[PBEsol on HSE06 geometries] zinc-blende gallium(III) arsenide (F-43m), O–vacancy defect pair (O(As)–V(Ga)), charge -1, spin 1/2, about Cs symmetry, nucleus: As with 4 Ga at 2.45 to 2.47 Å, 4.16 Å from the atom with the most spin, mean of 2 alike, the lower in isotropic coupling's size of 2 such (remark: the isotropic part lacks core polarization; in a test radical the isotropic part was over 25% off the all-electron value): isotropic part of the ⁷⁵As hyperfine interaction = 7.29 MHz, b(⁷⁵As) (anisotropic hf term, A∥ = a + 2b) = 8.12 MHz